* TaNi2B2(110) (I4/mmm): DFT-r2SCAN surface energy γ 3.02 J/m2
* KNaSb2Se4 (P-1), (01-1) surface: r2SCAN+rVV10 surface energy γ 0.29 J/m2
* La4InO3 (P63/mmc), (10-10) surface: DFT-r2SCAN surface energy γ 0.84 J/m2
* Gd2Ir3Zn (R-3m), (01-12) surface: DFT-r2SCAN surface energy γ 1.64 J/m2